| Crystal | Space group | System | Method | Remark | Result |
|---|---|---|---|---|---|
| Rb2LaOsO6 | Fm-3m, No. 225 | substitutional Zr impurity at the La site, 1/4 substitution | HSE06 hybrid DFT | - | substitution energy E_sub 0.2 eV |
| CdZn2S2Se | R3m, No. 160 | (11-20) slab, thickness t = 5.9 Å | DFT (PBEsol) | - | E_surf 0.4 J/m2 |
| Mg2Cd3Se5 | Cm | - | DFT (PBEsol) | - | theoretical widest band gap in the vicinity of the Fermi level 1.194 eV; theoretical gap between the highest occupied and lowest unoccupied levels 1.194 eV |
| In6TeS2Se3 | Cm | sheet, 1 layer | r2SCAN meta-GGA | - | me* 0.22 m0 |
| Zr4PtSi | P4/mcc, No. 124 | neutral antisite Pt on the Zr sublattice, 24-atom cell, chemical potentials of the pure elements | HSE06 hybrid DFT | doubtful: it includes the strain energy of another functional's geometry | formation energy -0.5 eV |
| TaMoS4 | Pmma | sheet, 1 layer | r²SCAN+D3(BJ) | - | work function Φ 6.1 eV |
| Pt3CdO6 | Cmmm, No. 65 | - | HSE06 hybrid DFT | - | theoretical widest band gap in the vicinity of the Fermi level 1.233 eV; theoretical gap between the highest occupied and lowest unoccupied levels 1.233 eV |
| HfZrAg | P4/nmm, No. 129 | - | HSE12 | - | mean density of states in a window of roughly ±0.2 eV centred on EF 0.740 states/eV per atom |
| Y3PtAl3Si2 | P-62m, No. 189 | (10-10) slab, thickness t = 5.9 Å | HSE12 | - | work function Φ 3.2 eV |
| Ca4Mg2Co3Rh | C2 | - | MACE-MPA-0 (machine-learned potential) | - | volume 22 Å³ per atom |
| Ti2TaNbC4 | Pmm2, No. 25 | - | r²SCAN+SOC | - | mean density of states in a window of roughly ±0.4 eV centred on EF 0.295 states/eV per atom |
| IrRhZnIn | P-43m, No. 215 | - | DFT (PBEsol) | doubtful | mean density of states in a window of roughly ±0.4 eV centred on EF 0.367 states/eV per atom |